{"compound": "hexagonal molybdenum monophosphide (MoP)", "space_group": "P-6m2", "system": "freestanding 1.75 nm thick membrane with (0001) surface orientation, made, 11 atomic layers, Mo-terminated on both sides, ordered F adlayer of 5.5 atoms/nm² on the top surface, T = 300 K, transport along [1-100]", "method": "RPBE on rescaled r²SCAN geometries", "remark": "not checked against measurements", "ballistic-limit G/W [G₀/nm]": 13.6, "ballistic conductance per unit cross-sectional area [×10¹⁵ S/m²]": 0.600, "area-normalized ballistic conductance relative to bulk": 1.01, "conductivity relative to bulk at the same constant relaxation time": 0.610, "ballistic conductance normalised by that of the bare film for the same transport direction": 0.992}